Computed values

compound, space group, case, method, remark, ballistic conductance G_b with E_F shifted by -0.2 eV [G₀], ballistic conductance G_b with E_F shifted by -0.1 eV [G₀], ballistic conductance G_b with E_F shifted by +0.1 eV [G₀], ballistic conductance G_b with E_F shifted by +0.2 eV [G₀]
PtAl, "P213, cubic", "unsupported nanowire of diameter 1.2 nm with its axis along [100], made, 38 atoms per repeat, as Al19Pt19, 300 K, current along the wire", RPBE on rescaled r2SCAN geometries, not checked against measurements, 3.42, 2.88, 3.81, 3.69